crystal  case  method  remark  result
pyrrole adsorbed on bare Ge(100), with buckled dimers (p(2×2))  coverage 0.78 per nm², intact  r2SCAN+rVV10  -  net charge of the adsorbed species by Bader partitioning 0.16 e; vacuum level shift upon adsorption -0.60 eV
gas-phase reaction Zn(OEt)2 + HF → ZnF(OEt) + EtOH  -  ωB97M-V//PBE0-D3(BJ)  not checked against measurements; the saddle lies below the separated products; the reactants first form a complex; the barrier from the reactants' complex may be much higher  ΔH^‡ at 298 K for one step, referenced to isolated reactants -50.0 kJ mol⁻¹; Δ‡G (one step, 298 K, 1 bar, from separated reactants) -6 kJ mol⁻¹; Δ‡G (one step, 500 K, 1 bar, from separated reactants) 25 kJ mol⁻¹; Δ‡G (one step, 700 K, 1 bar, from separated reactants) 56 kJ mol⁻¹